First-principles data

compound	case	method	remark	substitution energy (against bulk Pd and bulk Ta) [eV]
amorphous Ta50C25N25 with one Ta atom replaced by Pd	avg. over sites	DFT (r2SCAN)	not checked against measurements; a learned potential made the glass	1.59